| formula | symmetry | system | functional | remark | result |
|---|---|---|---|---|---|
| Hg₃Zn₂SeTe₄ | Imm2, #44 | - | DFT-PBEsol | without LO-TO splitting | highest optical phonon frequency at Γ 185 cm-1 |
| Fe₂Au₄Pd₃ | C2/m, #12 | - | HSE03 | - | calculated VBM–CBM gap 0.00 eV |
| CsNa₂Bi (101̄1) | P3̄m1, #164 | 8.9 Å film | DFT-HSE06 | - | γ_surf 0.26 J m-2 |
| InAl₄Sb₅ (100) | I4̄m2, #119 | 4.4 Å film | DFT-HSE06 | - | CBM depth below vacuum 3.53 eV |
| MnFe₂Ni₂ (0001) | R3̄m, #166 | 4.0 Å film | DFT-HSE06 | - | largest local spin magnetic moment μ_spin 4.037 μ_B |
| NbW₃Co₈ | P4̄m2, #115 | - | r2SCAN+rVV10 | - | N(E) within ~0.4 eV of E_F 1.037 states/eV per atom; spin polarization P close to the Fermi level -23.06 %; largest local spin magnetic moment μ_spin 1.876 μ_B |
| La₃InO₃ | C2/m, #12 | neutral oxygen monovacancy (V_O) (site 3 of 3), 28-atom cell, from the pure elements | optPBE-vdW | doubtful: it includes the strain energy of another functional's geometry | formation energy E_f 6.58 eV |
| Ca₂HfPt₇P₃ | I4̄m2, #119 | neutral calcium-on-platinum antisite defect (Ca_Pt) (site 3 of 4), 26-atom cell, from the pure elements | PET-OMat-S (machine-learned potential) | - | formation energy E_f 1.60 eV |
| Ga₂Al₂BAs₅ | Cm, #8 | neutral aluminum-on-arsenic antisite defect (Al_As) (site 4 of 5), 30-atom cell, from the pure elements | DFT-r2SCAN | - | formation energy E_f 3.09 eV |
| Ta₄GaGeC₂ (112̄0) | P6̄m2, #187 | 7.9 Å film | DFT-HSE06 | - | electron work function 4.07 eV |
| CdHg₃Te₄ | P4̄m2, #115 | - | DFT-r2SCAN | - | a-axis lattice constant 4.652 Å; unit-cell parameter c 13.11 Å |
| KAl2NbO6 | C2/c | (001) surface, 11.3 Å film | HISS+SOC | - | CBM depth below vacuum 2.82 eV |
| GeSe2 | C2/m | - | r2SCAN+D3(BJ) | doubtful: a label or description may not fit the structure that was computed | a-axis lattice constant 11.10 Å; unit-cell edge length b 6.134 Å; unit-cell parameter c 6.214 Å |
| AuCu (110) | Pm3̄m, #221 | 6.5 Å film | rev-vdW-DF2 | doubtful: it includes the strain energy of another functional's geometry | γ_surf 1.31 J m-2 |
| Lu₅Ir₂ (001) | C2/c, #15 | 10.4 Å film | r2SCAN+SOC | - | N(E) within ~0.2 eV of E_F 0.846 states/eV per atom |
| AgNCO | P2₁/m, #11 | two-dimensional (2D) nanosheet, 3 layers | GAM | - | CBM depth below vacuum 4.47 eV |